First-principles data

Compound & Symmetry & System & Theory & Result \\
\hline
Zr$_{3}$VO & Pm-3m, cubic & - & PBEsol+U & density of states within about 0.2 eV of the Fermi level 0.906 states/eV per atom; shear modulus (Hill average) 64.28 GPa; Young's modulus (Hill average) 168.8 GPa; elastic constant C11 229.7 GPa; elastic constant C12 110.8 GPa; elastic constant C44 67.70 GPa \\
VIr$_{2}$Zn & P4/mmm, tetragonal & (001)-plane biaxial strain: +1% & PBEsol & density of states within about 0.2 eV of the Fermi level 0.754 states/eV per atom; mean Fermi velocity 4.975 10⁵ m/s; energy relative to the unstrained cell 2.117 meV/atom; mean in-plane stress, positive in tension 2.584 GPa \\
HfAu$_{4}$Si & Cmmm, orthorhombic & - & r²SCAN & density of states within about 0.2 eV of the Fermi level 0.198 states/eV per atom; Drude plasma energy (mean over directions) 4.042 eV; resistivity times mean free path, ρλ (mean over directions) 23.54 10⁻¹⁶ Ω m² \\
W$_{2}$Ru & Cmmm, orthorhombic & - & PBEsol & density of states within about 0.2 eV of the Fermi level 0.785 states/eV per atom; Drude plasma energy (mean over directions) 4.417 eV; resistivity times mean free path, ρλ (mean over directions) 10.79 10⁻¹⁶ Ω m² \\
CaAg$_{2}$ & Imma, orthorhombic & (010)-plane biaxial strain: -1.5% & r²SCAN & density of states within about 0.2 eV of the Fermi level 0.369 states/eV per atom; energy relative to the unstrained cell 4.117 meV/atom; mean in-plane stress, positive in tension -2.018 GPa \\
Sr$_{2}$AgAuPd$_{2}$Si$_{4}$ & C222, orthorhombic & - & MS1 & density of states within about 0.2 eV of the Fermi level 0.409 states/eV per atom \\
LaHg$_{3}$Al & I4mm, tetragonal & (001)-plane biaxial strain: +1%, cell clamped out of plane & HSEsol & density of states within about 0.2 eV of the Fermi level 0.331 states/eV per atom \\
ZrNb$_{3}$C$_{2}$N$_{2}$ & P3m1, trigonal & - & HSE12+SOC & density of states within about 0.2 eV of the Fermi level 0.415 states/eV per atom \\